DFT results

Formula	Symmetry	Method	Formation energy [eV per atom]	observed
monoclinic LiAuP2	Cc	r2SCAN	-0.41	-
orthorhombic CrRh6Al5	Immm	r2SCAN	-1.00	-
trigonal YAcCu2Ge2	P-3m1	r2SCAN	-0.72	-
Ba3Ag2Zn2	Immm	r2SCAN	-0.23	-
cubic Laves phase LaAl2	Fd-3m	r2SCAN	-0.54	formation enthalpy -36 kcal/mol (298 K)
monoclinic YPuO5	C2/c	r2SCAN	-2.91	-
monoclinic Hg2SICl	C2/m	r²SCAN+rVV10	-0.43	-
monoclinic Y6ZnTe3Se2	C2/m	r²SCAN+rVV10	-1.57	-
InSnBi	I4mm	r²SCAN+rVV10	0.13	-
monoclinic Cs8Au3Cl4	C2/m	r²SCAN+rVV10	-1.30	-
orthorhombic RbAgPu2Se4	Cmcm	r²SCAN+rVV10	-1.54	-
orthorhombic ScMgCo	Cmcm	r2SCAN	-0.13	-
monoclinic BaAu2As2	P21/m	r2SCAN	-0.62	-
rhombohedral Ca3SnI8	R-3m	r²SCAN+rVV10	-1.52	-
orthorhombic La2InBi	Cmcm	r²SCAN+rVV10	-0.94	-
tetragonal Hf2CN	P4/mmm	r2SCAN	-1.56	-